hexagonal hafnium niobium sulfide (HfNb₂S₃) (P6̄2m) by DFT-r2SCAN -> density 7.90 g/cm³, energy above competing phases 64 meV/atom, cohesive energy 5.95 eV/atom, states at Fermi level 0.54 per eV per atom
hexagonal tungsten ruthenium carbide (W₆RuC₇) (P6̄m2) by DFT-PBEsol -> density 14.98 g/cm³, energy above competing phases 100 meV/atom, states at Fermi level 0.25 per eV per atom
orthorhombic zinc gallium tantalum nitride (Zn₂GaTaN₄) (Pmn2₁) by DFT-r2SCAN -> density 7.43 g/cm³, energy above competing phases 2 meV/atom, cohesive energy 4.79 eV/atom
hexagonal Ta₂Zr₃SiB₈ (P6̄m2) by DFT-r2SCAN -> density 8.20 g/cm³, energy above competing phases 39 meV/atom, cohesive energy 7.13 eV/atom, states at Fermi level 0.16 per eV per atom
monoclinic Ta₅N₉H₂ (C2/m) by DFT-r2SCAN -> density 9.17 g/cm³, energy above competing phases 27 meV/atom, cohesive energy 6.56 eV/atom
hexagonal cesium carbide (CsC₉) (P6/mmm) by DFT-r2SCAN -> density 2.76 g/cm³, energy above competing phases 19 meV/atom, cohesive energy 6.97 eV/atom, states at Fermi level 0.21 per eV per atom
HfNF (Imma) by DFT-r2SCAN -> density 7.78 g/cm³, energy above competing phases 334 meV/atom, cohesive energy 6.55 eV/atom
rhombohedral yttrium nitride (Y₃N₂) (R3̄m) by r²SCAN+rVV10 -> density 5.34 g/cm³, energy above competing phases 32 meV/atom, cohesive energy 6.12 eV/atom, states at Fermi level 0.39 per eV per atom
cubic actinium cobalt silicide (AcCoSi) (P2₁3) by DFT-r2SCAN -> density 8.24 g/cm³, energy above competing phases 32 meV/atom, cohesive energy 4.82 eV/atom, states at Fermi level 0.38 per eV per atom
tetragonal intermetallic ScZrOs₂ (P4/mmm) by DFT-r2SCAN -> density 12.64 g/cm³, energy above competing phases 11 meV/atom, cohesive energy 6.99 eV/atom, states at Fermi level 0.43 per eV per atom
hexagonal niobium carbide (Nb₇C₃) (P6₃) by DFT-r2SCAN -> density 7.78 g/cm³, energy above competing phases 74 meV/atom, cohesive energy 7.24 eV/atom, states at Fermi level 0.43 per eV per atom
tetragonal manganese tantalum nitride (MnTaN) (P4/nmm) by DFT-r2SCAN -> density 11.94 g/cm³, energy above competing phases 130 meV/atom, cohesive energy 6.10 eV/atom, states at Fermi level 0.47 per eV per atom
orthorhombic intermetallic NiZnAl₂ (Pnma) by DFT-r2SCAN -> density 5.21 g/cm³, energy above competing phases 79 meV/atom, cohesive energy 3.65 eV/atom, states at Fermi level 0.22 per eV per atom
monoclinic Sn₃Zn₄Hg₄PbO₁₆ (P2) by DFT-r2SCAN -> density 8.38 g/cm³, cohesive energy 3.56 eV/atom
orthorhombic LiGe₂N₃ (Cmc2₁) by DFT-r2SCAN -> density 4.83 g/cm³, energy above competing phases -121 meV/atom, cohesive energy 4.38 eV/atom
tetragonal zinc indium tin phosphide (ZnIn₂SnP₄) (I4̄2m) by DFT-r2SCAN -> density 4.62 g/cm³, energy above competing phases 7 meV/atom, cohesive energy 3.20 eV/atom
rhombohedral cobalt nickel silicide (CoNiSi₄) (R3̄m) by DFT-r2SCAN -> density 5.03 g/cm³, energy above competing phases -25 meV/atom, cohesive energy 5.10 eV/atom, states at Fermi level 0.17 per eV per atom
monoclinic intermetallic TiTa₃V₃Cr₅ (Pm) by DFT-r2SCAN -> density 9.90 g/cm³, energy above competing phases 26 meV/atom, cohesive energy 5.05 eV/atom, states at Fermi level 0.46 per eV per atom
orthorhombic tantalum vanadium tungsten boride (TaV₂WB₂) (Amm2) by DFT-r2SCAN -> density 11.58 g/cm³, energy above competing phases 85 meV/atom, cohesive energy 6.87 eV/atom, states at Fermi level 0.38 per eV per atom
monoclinic GeSi₃O₈ (C2) by DFT-r2SCAN -> density 2.75 g/cm³, energy above competing phases 29 meV/atom, cohesive energy 6.08 eV/atom
trigonal magnesium titanium nitride (MgTi₂N₂) (P3̄m1) by vdW-DF-cx -> density 3.32 g/cm³, energy above competing phases 515 meV/atom, states at Fermi level 0.68 per eV per atom
hexagonal hafnium zirconium beryllium germanide (Hf₃Zr₃BeGe₂) (P6̄2m) by DFT-r2SCAN -> density 9.21 g/cm³, energy above competing phases 3 meV/atom, cohesive energy 5.86 eV/atom, states at Fermi level 1.08 per eV per atom
trigonal AlCuBaSi₂S₇ (P3₁) by DFT-r2SCAN -> density 3.20 g/cm³, cohesive energy 4.43 eV/atom
cubic intermetallic Ru₂ZnAl (Fm3̄m) by DFT-r2SCAN -> density 9.14 g/cm³, energy above competing phases 137 meV/atom, cohesive energy 4.69 eV/atom, states at Fermi level 0.83 per eV per atom